DFT results

Crystal	Symmetry	Case	Method	Remark	Middle principal plasma frequency normalised by the highest
IrV2O6	P4_2/mnm, No. 136	wavelength: 633, thickness: 10	r²SCAN	only rough, in a semimetal	1